DFT results

## ordered Hf0.2Zr0.8Zn [P4/mmm], under uniaxial strain of +1.6% in the [100] direction
HSEsol+SOC results
calculated band gap: 0.00 eV

## Os9O10 [P-1]
DFT-HSE06 results
calculated band gap: 0.00 eV

## Ni2MnNb [I4/mmm], spiral magnetic structure, 120° turn angle
rVV10 results
calculated band gap: 0.00 eV

## Ru4WTi5 [P4/mmm], at 2 gigapascals
PBEsol+DMFT results
calculated band gap: 0.00 eV

## Pb3Ni2IrLa3 [P-62m], under biaxial strain of -2.25% in the (0001) plane, other dimensions fixed
LAK results
calculated band gap: 0.00 eV

## SnPt6Ta [P4/mmm], (001) biaxial strain, ε = -4.5%
DFT-HSE06 results
calculated band gap: 0.00 eV

## Zn4AuCdBa2 [Pm]
DFT-PBEsol results
remark: doubtful: it relaxed to a cell whose proportions differ from the given one's by over 8%
calculated band gap: 0.00 eV

## CuAlBaTe2Se [Cmc2_1]
DFT-HSE06 results
calculated band gap: 0.82 eV